First-principles data

Crystal; Symmetry; System; Method; Remark; Result
GeZrTi2O8; I-4m2, #119; in the HfZrTi2O8 lattice; DFT (PBE); -; theoretical bandgap 1.03 eV
CdZnAl4O8; F-43m; -; DFT (PBEsol); doubtful; directional harmonic mean hole mass ⟨1/mh*⟩⁻¹ 0.885 m₀
Pt3NiSi4; Pm; +2% biaxial strain in the (001) plane; DFT (r2SCAN); -; density of states N(E) averaged over approximately EF ± 0.2 eV 0.227 states/eV per atom
BaSc2TiO6; Imm2, #44; -; DFT (PBEsol); -; formation enthalpy -3.28 eV per atom